compound & system & theory & remark & result \\
\hline
gaseous CrCl3 & - & r²SCAN-D4//PBE0-D3(BJ) & - & E(BS doublet) − E(quartet) 58.1 kJ mol⁻¹ \\
Mo(CH₂CHCHCH₂)₂* + O* → Mo(CH₂CHCHCH₂)* + CH₂CHCH(CH₂)O* on Mo(110) & - & optB88-vdW//rev-vdW-DF2 & the same calculation in rev-vdW-DF2 missed its lab check; a lower path, on which other bonds change too, may exist; the barrier may be too low, as DFT didn't follow the whole path; the barrier may be far too high, as the path may not begin at the reactant's lowest pose & activation barrier from reactants adsorbed at infinite separation 2.86 eV \\
amorphous SiO₂ with 4.1×10¹⁴ OH/cm² & reaction O-H* + RuCp2 → O-Ru(C5H5)* + CpH (RuCp2 = bis(cyclopentadienyl)ruthenium) at a full inhibitor layer of bis(dimethylamino)dimethylsilane (bound by SiMe2(NMe2)2 + H* → SiC4H12N* + C2H7N; 2.1 per nm²), less one molecule per cell,, surface cell area 1.45 nm², p = 10 Pa & transition-state theory on optB88-vdW//r²SCAN+rVV10 & not checked against measurements; one patch of a glass that a learned potential made; the reference layer relaxed to a lower form; the slab has a lower form; with estimated vibrations & Arrhenius activation energy E_a with the adsorbed state as initial state, T = 250 °C 2.18 eV; decadic logarithm of the rate coefficient in s⁻¹ for reaction out of the adsorbed state at 250 °C -9.4; log10 of the reverse rate constant in s⁻¹ at 250 °C 4.9; Arrhenius-form activation energy for release of the gaseous product from the surface at 250 °C 1.20 eV; log10 k_des (k_des in s⁻¹) for the gaseous product at 250 °C 6.4; base-10 logarithm of the reactive sticking coefficient, 250 °C -17.6 \\
O_i defect in amorphous Ga-Zn oxide, cation ratio Ga:Zn = 1:2 & E_F = E_c, μ = ½E(O₂), O_a–O_b peroxo species when q = 0, r(O_a–Ga) = 1.89 Å, r(O_a–Zn) = 2.03 Å, r(O_b–Zn) = 2.05, 2.23, 2.24 Å & HSE06 hybrid DFT & a learned potential made the glass; not checked against measurements, and a related check on crystals missed; one site in one model & formation energy in charge state 0 0.65 eV; formation energy in charge state -2 -2.10 eV \\